Computed values

[r2SCAN with spin–orbit coupling] Ca5ZnO6 (C2/m, #12), valence-band holes: thermopower S with 1e+18 carriers/cm³ at 900 K = 911 uV/K, thermopower S with 1e+19 carriers/cm³ at 900 K = 713 uV/K, thermopower S with 1e+20 carriers/cm³ at 900 K = 514 uV/K, thermopower S with 1e+21 carriers/cm³ at 900 K = 316 uV/K
[r2SCAN with spin–orbit coupling] YbMgNiH4 (P213), electrons (remark: The undoped crystal's own electrons and holes change the coefficient by 10 μV/K or more up to 10¹⁸ per cm³ at 300 K, up to 10²⁰ at 600 K and up to 10²¹ at 900 K, and the second set's often at heavier doping and lower temperature too. Those values hang on the gap, and on giving electrons and holes the same relaxation time. r2SCAN usually makes a gap too narrow. HSE06 gives these bands a gap of 1.86 eV): thermopower S with 1e+18 carriers/cm³ at 900 K = -235 uV/K, thermopower S with 1e+19 carriers/cm³ at 900 K = -235 uV/K, thermopower S with 1e+20 carriers/cm³ at 900 K = -231 uV/K, thermopower S with 1e+21 carriers/cm³ at 900 K = -189 uV/K
[HSE06 with spin–orbit coupling] NbO(PO4) (P4/n), electrons: thermopower S with 1e+18 carriers/cm³ at 900 K = -842 uV/K, thermopower S with 1e+19 carriers/cm³ at 900 K = -643 uV/K, thermopower S with 1e+20 carriers/cm³ at 900 K = -445 uV/K, thermopower S with 1e+21 carriers/cm³ at 900 K = -251 uV/K
[HSE06 with spin–orbit coupling] HfNi3 (R-3m, #166), valence-band holes: thermopower S with 1e+18 carriers/cm³ at 900 K = 5 uV/K, thermopower S with 1e+19 carriers/cm³ at 900 K = 5 uV/K, thermopower S with 1e+20 carriers/cm³ at 900 K = 6 uV/K, thermopower S with 1e+21 carriers/cm³ at 900 K = 19 uV/K
[HSE06 with spin–orbit coupling] ZnInGeAs3 (Cm, #8), valence-band holes: thermopower S with 1e+18 carriers/cm³ at 900 K = -77 uV/K, thermopower S with 1e+19 carriers/cm³ at 900 K = 238 uV/K, thermopower S with 1e+20 carriers/cm³ at 900 K = 203 uV/K, thermopower S with 1e+21 carriers/cm³ at 900 K = 90 uV/K
[r2SCAN with spin–orbit coupling] RbErS2 (R-3m, #166), negative charge carriers (e⁻): thermopower S with 1e+18 carriers/cm³ at 900 K = -674 uV/K, thermopower S with 1e+19 carriers/cm³ at 900 K = -476 uV/K, thermopower S with 1e+20 carriers/cm³ at 900 K = -282 uV/K, thermopower S with 1e+21 carriers/cm³ at 900 K = -114 uV/K
[r2SCAN with spin–orbit coupling] MgAlBO4 (Pnma, #62), valence-band holes: thermopower S with 1e+18 carriers/cm³ at 900 K = 826 uV/K, thermopower S with 1e+19 carriers/cm³ at 900 K = 628 uV/K, thermopower S with 1e+20 carriers/cm³ at 900 K = 430 uV/K, thermopower S with 1e+21 carriers/cm³ at 900 K = 234 uV/K
[r2SCAN with spin–orbit coupling] In2Sn3S7 (P21/m, #11), valence-band holes (remark: The undoped crystal's own electrons and holes change the coefficient by 10 μV/K or more up to 10¹⁸ per cm³ at 600 K and up to 10¹⁹ at 900 K, and the second set's often at heavier doping and lower temperature too. Those values hang on the gap, and on giving electrons and holes the same relaxation time. r2SCAN usually makes a gap too narrow. HSE06 gives these bands a gap of 1.02 eV): thermopower S with 1e+18 carriers/cm³ at 900 K = 15 uV/K, thermopower S with 1e+19 carriers/cm³ at 900 K = 331 uV/K, thermopower S with 1e+20 carriers/cm³ at 900 K = 239 uV/K, thermopower S with 1e+21 carriers/cm³ at 900 K = 88 uV/K
[r2SCAN with spin–orbit coupling] cubic perovskite LaAlO3, negative charge carriers (e⁻): thermopower S with 1e+18 carriers/cm³ at 900 K = -626 uV/K, thermopower S with 1e+19 carriers/cm³ at 900 K = -428 uV/K, thermopower S with 1e+20 carriers/cm³ at 900 K = -236 uV/K, thermopower S with 1e+21 carriers/cm³ at 900 K = -82 uV/K
[r2SCAN with spin–orbit coupling] Pb2PdBr6 (P21/c, #14), valence-band holes (remark: The undoped crystal's own electrons and holes change the coefficient by 10 μV/K or more up to 10¹⁸ per cm³ at 900 K, and the second set's often at heavier doping and lower temperature too. Those values hang on the gap, and on giving electrons and holes the same relaxation time. r2SCAN usually makes a gap too narrow. HSE06 gives these bands a gap of 2.34 eV): thermopower S with 1e+18 carriers/cm³ at 900 K = 598 uV/K, thermopower S with 1e+19 carriers/cm³ at 900 K = 557 uV/K, thermopower S with 1e+20 carriers/cm³ at 900 K = 360 uV/K, thermopower S with 1e+21 carriers/cm³ at 900 K = 156 uV/K
[r2SCAN with spin–orbit coupling] LiAsF6·3H2O (P63mc, #186), valence-band holes: thermopower S with 1e+18 carriers/cm³ at 900 K = 795 uV/K, thermopower S with 1e+19 carriers/cm³ at 900 K = 597 uV/K, thermopower S with 1e+20 carriers/cm³ at 900 K = 399 uV/K, thermopower S with 1e+21 carriers/cm³ at 900 K = 204 uV/K
[r2SCAN with spin–orbit coupling] ZrNI (R-3m, #166), valence-band holes (remark: The undoped crystal's own electrons and holes change the coefficient by 10 μV/K or more up to 10¹⁸ per cm³ at 600 K and up to 10¹⁹ at 900 K, and the second set's often at heavier doping and lower temperature too. Those values hang on the gap, and on giving electrons and holes the same relaxation time. r2SCAN usually makes a gap too narrow. HSE06 gives these bands a gap of 1.07 eV): thermopower S with 1e+18 carriers/cm³ at 900 K = 84 uV/K, thermopower S with 1e+19 carriers/cm³ at 900 K = 319 uV/K, thermopower S with 1e+20 carriers/cm³ at 900 K = 206 uV/K, thermopower S with 1e+21 carriers/cm³ at 900 K = 72 uV/K